Q: What does MACE-MPA-0 (machine-learned potential) give for ordered ZnTe0.5Se0.5 (No. 156)?
A: The lowest zone-centre optic mode frequency (negative when imaginary) is 34.08 cm⁻¹.

Q: What does vdW-DF2 give for cubic perovskite BaO3Sn (+1% uniaxial strain along [111], other dimensions held)?
A: The lowest zone-centre optic mode frequency (negative when imaginary) is 101.6 cm⁻¹.

Task: estimate the PBE+D3(BJ) result for Al2AsGaN2 (No. 156).
Answer: lowest zone-centre optic mode frequency (negative when imaginary) 104.7 cm⁻¹

Task: estimate the PET-MAD-S 1.6 (machine-learned potential) result for SnGaSbS4 (I-4m2).
Answer: lowest zone-centre optic mode frequency (negative when imaginary) -145.8 cm⁻¹

Task: estimate the GFN1-xTB (tight binding) result for ordered Sn0.5Ge0.25Si0.25 (No. 25) (+2% biaxial strain in the (001) plane, other dimensions held).
Answer: lowest zone-centre optic mode frequency (negative when imaginary) 36.96 cm⁻¹

Q: What does DFT-LDA give for MoWS4 (P-6m2) (-1% biaxial strain in the (0001) plane)?
A: The lowest zone-centre optic mode frequency (negative when imaginary) is 33.26 cm⁻¹.

Task: estimate the MACE-MPA-0 (machine-learned potential) result for InB3O6 (C2) (on the lattice of BiB3O6).
Answer: lowest zone-centre optic mode frequency (negative when imaginary) 132.3 cm⁻¹

Q: What does SevenNet-0+D3(BJ) (machine-learned potential) give for trigonal Mg3Sb2 (-2% biaxial strain in the (10-10) plane)?
A: The lowest zone-centre optic mode frequency (negative when imaginary) is 77.88 cm⁻¹.

Q: What does PET-OMat-S (machine-learned potential) give for CoGePd5Si2 (No. 38)?
A: The lowest zone-centre optic mode frequency (negative when imaginary) is 66.30 cm⁻¹.

Experiment gives unstrained La2O3 (P-3m1) an electronic permittivity of 4 (from refractive index squared) and a refractive index of 2.03 (at 589 nm).
Q: What does r²SCAN give for cubic La2O3 (No. 206) (+2.4% biaxial strain in the (111) plane)?
A: The lowest zone-centre optic mode frequency (negative when imaginary) is 76.33 cm⁻¹, the mean electronic dielectric constant ε∞ is 3.971, the long-wavelength index of refraction (isotropic average) is 1.993 and the birefringence n∥ − n⊥ relative to the optic axis is 0.017.

Q: What does GGA-PBEsol give for Co2HfSi2 (I4/mmm) (+0.8% uniaxial strain along [001])?
A: The lowest zone-centre optic mode frequency (negative when imaginary) is 142.9 cm⁻¹.

Q: What does AM05 give for ordered PbSe0.5Te0.5 (No. 166) (at 1 GPa)?
A: The lowest zone-centre optic mode frequency (negative when imaginary) is 53.32 cm⁻¹.

Q: What does r²SCAN give for Sr3NBi (Pm-3m)?
A: The lowest zone-centre optic mode frequency (negative when imaginary) is 71.66 cm⁻¹.

Q: What does SevenNet-0 (machine-learned potential) give for intermetallic Fe3PtPdNi (No. 38)?
A: The lowest zone-centre optic mode frequency (negative when imaginary) is -63.72 cm⁻¹.

Q: What does GGA-PBEsol give for a sheet of In3GaSe3S (+1.5% biaxial strain in its plane)?
A: The lowest zone-centre optic mode frequency (negative when imaginary) is 41.39 cm⁻¹.

Task: estimate the r²SCAN result for the lithium scandium oxide LiScO2 (No. 92).
Answer: lowest zone-centre optic mode frequency (negative when imaginary) 74.46 cm⁻¹